DFT results

Q: What does r2SCAN+rVV10 give for a (101)-oriented surface of Sr3Co2O4Cl2 (space group I4/mmm) (11.4 Å film)?
A: The spin polarization near the Fermi level is -74.36 % and the maximum local spin moment is 2.440 μ_B.

Task: estimate the DFT (r2SCAN) result for a (110)-oriented surface of EuHg (space group Pm-3m) (8.1 Å film).
Answer: spin polarization near the Fermi level 22.97 % and maximum local spin moment 7.038 μ_B

Task: estimate the DFT (PBEsol) result for La on the Eu site in EuMg2Sb2 (space group P-3m1) (1 in 6).
Answer: spin polarization near the Fermi level 87.43 %, total magnetic moment per cell 35.33 μ_B and maximum local spin moment 6.844 μ_B

Q: What does DFT (r2SCAN) give for Mo on the Hf site in Ba2YHfO6 (space group Fm-3m) (1 in 4)?
A: The spin polarization near the Fermi level is -29.81 % and the maximum local spin moment is 0.152 μ_B.

Q: What does DFT (LDA) give for a 2D form of VSe5 (space group Cmcm) (2 layers)?
A: The spin polarization near the Fermi level is 65.28 % and the maximum local spin moment is 1.006 μ_B.

Q: What does HSEsol give for a (10-10)-oriented surface of EuHgPb (space group P6_3mc) (12.9 Å film)?
A: The spin polarization near the Fermi level is 40.89 % and the maximum local spin moment is 7.048 μ_B.

Task: estimate the rVV10 result for Cl on the S site (site 2 of 3) in Mo3VS6Se2 (space group P-6m2) (1 in 18) (remark: doubtful).
Answer: spin polarization near the Fermi level -14.50 % and total magnetic moment per cell 2.263 μ_B

Q: What does DFT (PBEsol) give for Ti5Co4Al (space group P4/mmm) (remark: doubtful)?
A: The spin polarization near the Fermi level is 10.69 %.

Q: What does DFT (r2SCAN) give for Pt on the Au site (next to 2 Au and 10 Ni) in Ni13Au3 (space group Amm2) (1 in 6) (remark: doubtful: the average over energy may be far from the value at the Fermi level itself, and can even change the other way)?
A: The spin polarization near the Fermi level is -73.33 %.

Task: estimate the DFT (PBEsol) result for a neutral Zr vacancy in CaZrFe4Si4 (space group P4/mmm) (40-atom cell).
Answer: spin polarization near the Fermi level -23.39 % and maximum local spin moment 0.646 μ_B

Task: estimate the AM05 result for a Mo substitutional in α-tin (1 in 32) (remark: doubtful).
Answer: spin polarization near the Fermi level -5.54 %

Q: What does r2SCAN+D3(BJ)-ATM give for ZrVAg2Ga4 (space group P4mm)?
A: The spin polarization near the Fermi level is 9.99 % and the maximum local spin moment is 2.009 μ_B.

Q: What does DFT (r2SCAN) give for a (100)-oriented surface of CoPtNi2 (space group I-4m2) (7.2 Å film)?
A: The spin polarization near the Fermi level is -73.09 % and the maximum local spin moment is 2.211 μ_B.

Q: What does rVV10 give for a neutral Hf-on-vanadium antisite in HfVS4 (space group P-3m1) (36-atom cell) (remark: doubtful)?
A: The spin polarization near the Fermi level is 81.25 %.

Q: What does hybrid DFT (HSE06) give for a (11-20)-oriented surface of CoCu6Al (space group R-3m) (10.1 Å film) (remark: doubtful)?
A: The spin polarization near the Fermi level is -7.29 %.

Task: estimate the r2SCAN+rVV10 result for Co2RhPd12 (space group C2/m).
Answer: spin polarization near the Fermi level -39.02 % and maximum local spin moment 2.298 μ_B

Task: estimate the DFT (PBEsol) result for As on the Nb site in Cu3Nb2O8 (space group P-1) (1 in 4) (remark: not the ground state).
Answer: spin polarization near the Fermi level -5.91 % and maximum local spin moment 0.577 μ_B

Q: What does DFT (PBEsol) give for a (100)-oriented surface of GdCu2Si2 (space group I4/mmm) (7.9 Å film)?
A: The spin polarization near the Fermi level is -0.49 % and the maximum local spin moment is 6.811 μ_B.

Task: estimate the DFT (r2SCAN) result for a (100)-oriented surface of Mn2Pt5Zn (space group Pbam) (5.4 Å film).
Answer: spin polarization near the Fermi level 7.76 % and maximum local spin moment 4.311 μ_B

Q: What does r2SCAN+rVV10 give for a (100)-oriented surface of CaCo2Si2N (space group I4/mmm) (3.7 Å film) (remark: doubtful)?
A: The spin polarization near the Fermi level is -17.26 %.

Task: estimate the hybrid DFT (HSE06) result for Nb on the Mn site in L12 MnPt3 (1 in 8).
Answer: spin polarization near the Fermi level 5.84 %, total magnetic moment per cell 37.92 μ_B and maximum local spin moment 4.394 μ_B

Task: estimate the r2SCAN+rVV10 result for Ag on the Pd site in PdNi4Cu3 (space group P2/c) (1 in 4) (remark: doubtful: the average over energy may be far from the value at the Fermi level itself, and can even change the other way).
Answer: spin polarization near the Fermi level -62.64 %

Q: What does BLYP give for HfCoPdIn (space group F-43m) (remark: doubtful: the average over energy may be far from the value at the Fermi level itself, and can even change the other way)?
A: The spin polarization near the Fermi level is -9.47 %.

Task: estimate the DFT (PBEsol) result for a (001)-oriented surface of MnAu2Ag6 (space group C2/m) (12.1 Å film) (remark: doubtful).
Answer: spin polarization near the Fermi level -15.68 %